1. MnCu2NiTe4 (space group P-42m, No. 111): DFT (r2SCAN) cell volume per atom 24.5 Å^3/atom
2. MoOs3 (space group Pmmn, No. 59), -0.75% biaxial strain in the (100) plane: DFT (r2SCAN) cell volume per atom 14.2 Å^3/atom
3. Cd5HgS5Se (space group Cm, No. 8): PET-OMat-S+D3(BJ) (machine-learned potential) cell volume per atom 25.9 Å^3/atom
4. WIr5 (space group Amm2, No. 38), +1.2% biaxial strain in the (100) plane: DFT-PBEsol cell volume per atom 14.5 Å^3/atom